Q: What does HSE give for Pt on Si's site in 4H-SiC (space group P63mc) (4H polytype, charge 0, spin 1, on the hexagonal site of Si, about Cs symmetry, nucleus: C with 3 Si at 1.85 to 1.90 Å and 1 Pt at 2.03 Å, 2.03 Å from the atom with the most spin, mean of 2 alike) (remark: the ground state is unsure)?
A: The smallest-magnitude principal value of the ¹³C hyperfine tensor is 0.76 MHz, the principal ¹³C hyperfine coupling constant of intermediate magnitude is -2.94 MHz, the largest-magnitude principal value of the ¹³C hyperfine tensor is 13.0 MHz and the core-polarization correction to the ¹³C Fermi-contact hyperfine coupling is -6.69 MHz.

Q: What does HSE give for the complex formed by a native C interstitial and substitutional Ge (C(i)–Ge(C)) in C (carbon) (space group #227) (charge +1, spin 1/2, about C1 symmetry, nucleus: C with 4 C at 1.52 to 1.56 Å, 2.28 Å from the atom with the most spin)?
A: The smallest-magnitude principal value of the ¹³C hyperfine tensor is 22.3 MHz, the principal ¹³C hyperfine coupling constant of intermediate magnitude is 23.0 MHz, the largest-magnitude principal value of the ¹³C hyperfine tensor is 31.5 MHz and the core-polarization correction to the ¹³C Fermi-contact hyperfine coupling is -2.10 MHz.